DFT results

[r2SCAN+rVV10] α-cristobalite SiO2(101) with a single-silanol density of 4.9 nm⁻², band of the O-H stretch of hydrogen-bonded OH bonded to Si (mixed with the O-H stretch of hydrogen-bonded OH bonded to Ge; the lower in wavenumber of 2 such; one mode per cell) at the reacting site before the step Ge-O-H* + HfCl4 → Ge-O-HfCl3* + HCl (earlier: GeCl4 binds at O-H and loses Cl as HCl, then H2O replaces the grafted group's Cl with OH, releasing HCl (three times)), cell area 1.6 nm² (remark: such values missed their lab check in r2SCAN+rVV10; rough for a hydrogen-bonded group): Morse estimate of the anharmonic vibrational wave number = 3204 cm^-1
[r2SCAN+rVV10] Ag/Zn(0001) (single adatom, B step, triangular microfacet): step attachment energy at the ascending step edge, relative to the terrace (negative if bound to the step) = -0.922 eV
[PBEsol ΔSCF on r2SCAN geometries] 4H-silicon carbide, P dopant on a C site next to a vanadium dopant on a Si site, 4H polytype, charge +2, on the C site with 4 Si at 1.89 Å and the Si site with 4 C at 1.88 to 1.89 Å, atom: P with 3 Si at 2.18 Å and 1 V at 2.34 Å, part of the defect (remark: such values missed their lab check, which had only other elements): P 2p BE shift referenced to the phosphorus-on-silicon defect with charge +1 = -2.65 eV
[ωB97X-D3(BJ)] reactant complex of the gas-phase oxidative addition Rh(EtCp) + H2O → RhH(EtCp)(OH), 2S+1 = 3: distance between the O and H atoms whose bond is broken in the reaction = 0.97 angstrom, O–H Mayer BO (bond cleaved in the reaction) = 0.97, d(Rh–O) for the bond formed by the reaction = 2.28 angstrom, MBO(Rh–O) for the bond formed during the reaction = 0.23, d(Rh–H) for the bond formed by the reaction = 2.70 angstrom, MBO(Rh–H) for the bond formed during the reaction = 0.00
[TASK on r2SCAN geometries] Te-doped InAlP2 (P4̅m2), 3.12% Te_P, 6.8×10²⁰ cm⁻³, ordered alloy supercell, periodic charge-neutral doping, pristine r2SCAN lattice constants, SOC not included (remark: not checked against measurements): ratio of doped to pristine band group velocity at the Fermi level, with supercell folding corrected for = 1.04, unfolded spectral weight at the Fermi wave vector k_F = 94 %, tellurium admixture in the band at the Fermi energy = 2.3 %, contribution of the replaced host atom to the band at the Fermi surface before doping = 1.3 %
[r2SCAN ΔSCF on r2SCAN+rVV10 geometries] adsorbate-free Co (0001) facet, surface Co atom (bonded to 9 Co, and to O of the adsorbate; 0.1 Å above the adsorbate-free surface's top heavy atom; one of 2 alike) beside the adsorbed product of the step OH* → O* + H* (earlier: OH is adsorbed alone), areal coverage of 1.19 per square nanometer (remark: the product may have lower forms; about the mean of a spin-split line): Co 2p3/2 CLS relative to the substrate component = 0.05 eV, Co 2p3/2 initial-state shift vs. the substrate line = 0.02 eV, relaxation contribution to the Co 2p3/2 chemical shift with respect to the substrate peak = 0.03 eV
[PBEsol on r2SCAN geometries] an extra Rh atom in amorphous SiO2 with one OH group to six Si, charge -1, Fermi level at mid-gap, mean over cells' lowest sites (remark: not checked against measurements; the glass is a bond-switching model; the glass settled further in some cells): dissolution energy relative to bulk Rh = 4.66 eV, solution energy relative to a free rhodium atom = -2.01 eV
[optB88-vdW//rev-vdW-DF2] CH3CHCH3 adsorbed on Al-terminated Ni2Al3(10-11) (remark: the same calculation in rev-vdW-DF2 missed its lab check): energy of formation from CH4(g) and H2(g) = 0.98 eV